Calculated properties

crystal	space group	theory	result	observed
Li₃Sn₂	P2₁/m	r²SCAN	number of electrons in occupied 5s states per Sn atom 1.5; centre of gravity of the occupied Sn 5s states with respect to the Fermi energy -7.22 eV; number of electrons in occupied 5p states per Sn atom 3.2; centre of gravity of the occupied Sn 5p states with respect to the Fermi energy -2.40 eV	-
Nb₂Rh₂In	P4/mbm	r²SCAN	average QTAIM charge of Nb 1.19 e; average QTAIM charge of Rh -1.18 e; average QTAIM charge of In -0.01 e	-
BaSr₂InN	P4/mmm	r2SCAN+rVV10	average volume of barium atoms by Bader partitioning 29.9 Å^3; average volume of strontium atoms by Bader partitioning 22.1 Å^3; average volume of indium atoms by Bader partitioning 58.3 Å^3; average volume of nitrogen atoms by Bader partitioning 21.8 Å^3	-
Y₃Cu₂Ge₃	Cmcm	r²SCAN	EFG Vzz (Cu) 1.00 ×10²¹ V/m²; electric field gradient asymmetry η at the copper nucleus 0.48; magnitude of e²qQ/h at the Cu site 5.30 MHz; highest Cu NQR frequency 2.75 MHz	-
LaMg₄Ag₅	P4/mmm	r²SCAN	modulus of elasticity in shear 26.9 GPa; elastic modulus 70.9 GPa; Poisson's ratio 0.32; ρ_calc 6.54 g/cm3; bulk modulus of elasticity 64.8 GPa; A^U 2.1	-
CaAgGa₃	Cmcm	r²SCAN	absorption cross section per unit volume of a small sphere in water from 400 to 700 nm 15 μm²/μm³; absorption cross section per unit volume of a small sphere in water from 700 to 1350 nm 5.4 μm²/μm³	-
C14H12MnN6O6	P21/c	r2SCAN+rVV10 shifted to the HSE06 gap	refractive index at 589 nm at 5° to the c axis 1.71; refractive index nb at 589 nm 1.83; 589 nm index of refraction with vibration direction approximately normal to (100) 2.03	-
FePt₂Au	R3̄m	r²SCAN	average volume of iron atoms by Bader partitioning 10.4 Å^3; average volume of platinum atoms by Bader partitioning 17.0 Å^3; average volume of gold atoms by Bader partitioning 16.6 Å^3	-
BaNdCo₂O₅	P4/mmm	r2SCAN+U	EFG Vzz (Ba) 8.36 ×10²¹ V/m²; electric field gradient asymmetry η at the barium nucleus 0.01; magnitude of e²qQ/h at the Ba site 47.7 MHz; highest Ba NQR frequency 23.9 MHz; EFG Vzz (Co) 4.91 ×10²¹ V/m²; electric field gradient asymmetry η at the cobalt nucleus 0.05	-
Y₈RhPt₅	I4̄	r²SCAN	ρλ figure of merit along the worst transport axis 29.2 ×10⁻¹⁶ Ω m²	-
Cs₃IBr₂	P3̄m1	r2SCAN with spin–orbit coupling	valence-band spin splitting Δv 0.00 meV; coefficient α of the SOC-induced valence-band spin splitting 0.00 eV Å; spin-splitting energy ΔE (CB) 0.00 meV; SOC-induced spin-splitting parameter α (conduction band) 0.00 eV Å	-
Rh₃AgZn₄	P4/mmm	r²SCAN	imaginary part of the interband dielectric function at 3 eV 8.9; imaginary part of the interband dielectric function at 5 eV 8.7	-
KAg₂PuCl₆	R3̄	r2SCAN+rVV10	NN Ag–Cl separation 2.68 angstrom; NN Pu–Cl separation 2.72 angstrom; NN K–Cl separation 3.05 angstrom	-
NiV₁₁O₁₈	P1	r2SCAN+U	electronic density of states at the Fermi level N(EF) 0.23 per eV per atom	-
Sr2Cu3O4I2	I4/mmm	r2SCAN+U	number of electrons in occupied 3d states per Cu atom 9.2; Cu 3d-band center vs. VBM (occupied states) -4.07 eV; number of electrons in occupied 2p states per O atom 5.2; O 2p-band center vs. VBM (occupied states) -3.11 eV; number of electrons in occupied 5p states per I atom 5.7; I 5p-band center vs. VBM (occupied states) -1.97 eV	-
KLiTlI3	P21/m	r2SCAN+rVV10	average volume of potassium atoms by Bader partitioning 23.0 Å^3; average volume of lithium atoms by Bader partitioning 4.1 Å^3; average volume of thallium atoms by Bader partitioning 34.0 Å^3; average volume of iodine atoms by Bader partitioning 55.6 Å^3	-
Ca2Ir4InGe3	P-4m2	r²SCAN	NN Ir–Ge separation 2.43 angstrom; NN Ir–In separation 2.61 angstrom; NN Ca–Ir separation 3.21 angstrom	-
Ag₃In	Pmmn	r²SCAN	λ at the reflectance dip 520 nm; R_min at the reflectivity dip 52 %	-
KAuCl₂	R3̄m	HSE	theoretical bandgap energy 4.1 eV	-
AgNiCrF₆	P3̄1c	r2SCAN+U	volume 14 A^3/atom	-
chalcopyrite CdSiAs₂	I4̄2d	GW (G₀W₀@r2SCAN)	theoretical bandgap energy 1.5 eV	band gap 1.6 eV (chalcopyrite, 298 K)
Pd₅PbSb	P4/mmm	r²SCAN	average volume of palladium atoms by Bader partitioning 17.7 Å^3; average volume of lead atoms by Bader partitioning 18.3 Å^3; average volume of antimony atoms by Bader partitioning 18.3 Å^3	-
SrZn2In5	Immm	r²SCAN	intraband plasma frequency 4.74 eV; RMS Fermi velocity 7.73 ×10⁵ m/s; ρ0 × λ 18.6 ×10⁻¹⁶ Ω m²; min. plasma freq. 4.30 eV; highest plasma frequency ωp in any direction 5.48 eV; best-axis ρλ 14.6 ×10⁻¹⁶ Ω m²	-
HfB	Cmcm	r²SCAN	real part of the dielectric constant at a wavelength of 633 nm 5.0; imaginary relative permittivity (2nk) at 633 nm 17	-
Tl3Pb2TaS6	C2/m	HSE	theoretical bandgap energy 1.6 eV	-
Sc₂PdSi₃	Cm	r²SCAN	L* value 78; CIELAB red-green coordinate a* -1; CIELAB b* 0.00; chroma in the CIE L*a*b* colour space 1	-
Gd₂Ir₂Be	Immm	r²SCAN	electronic density of states at the Fermi level N(EF) 0.44 per eV per atom	-
CdS	P6₃mc	r2SCAN with spin–orbit coupling	valence-band spin splitting Δv 0.00 meV; spin-splitting energy ΔE (CB) 0.00 meV	-
Zr₆ZnIn	Pm3̄	r²SCAN	bare conduction-electron plasma energy Ep 2.93 eV; lowest volume plasmon energy Ep 15.82 eV; plasmonic quality factor −ε1/ε2 at 633 nm 0.41; percentage of solar radiation absorbed by an opaque slab 32 %; daylight transmittance of a 10 nm film 21 %; ⟨ε2^inter⟩ (800–2500 nm) 67	-
C₁₁H₁₄ClN₃O	P2₁	r2SCAN+rVV10	DOS effective mass md* of the conduction band 4.0 mₑ; effective conduction band density of states (300 K) 2e+20 per cm³; energy offset of the second conduction band from the first 0.00 eV; effective mass (holes) 6.1 mₑ; hole density-of-states effective mass 10 mₑ; hole effective density of states (Nv) at 300 K 8.3e+20 per cm³	-
Ca₂Ag₂In₃	C2/m	r²SCAN	imaginary part of the interband dielectric function at 3 eV 8.5; imaginary part of the interband dielectric function at 5 eV 3.9	-
Cu₂HgSiS₄	I4̄2m	r2SCAN with spin–orbit coupling	spin-orbit splitting energy Δ0 of the valence band 0.068 eV; valence-band spin splitting Δv 0.00 meV; spin-splitting energy ΔE (CB) 0.00 meV	-